DFT results

rutile titanium(IV) oxide, Va_Ti-mediated Al_Ti diffusion, net charge -5 by RPA+ on HSE06's orbitals (remark: The guest and the vacancy have formal charges of one sign, so they may repel, and be kept together only by the definition; this method missed its lab check) → migration barrier (in all three dimensions) 1.81 eV
orthorhombic nickel monosilicide in Pnma, No. 62, Va_Ni-mediated Mn_Ni diffusion by r2SCAN meta-GGA → migration barrier (in all three dimensions) 2.50 eV, top of the highest hop in which the guest moves 1.79 eV